An O atom (bonded to 2 In and 1 Zn; to 3 In and 1 Zn without the defect; 1.45 Å from the defect) at interstitial H (charge +1; as a hydroxyl; nearest metals In at 2.5 Å, Ga at 2.6 Å, Zn at 2.6 Å, In at 2.6 Å and In at 2.7 Å) in amorphous multicomponent oxide with In, Ga and Zn cations in a mole ratio of 3:1:1 was studied in LAK on r2SCAN geometries (remark: such values missed their lab check; a learned potential made the glass), where its ¹⁷O quadrupolar coupling constant C_Q equals 2.94 MHz.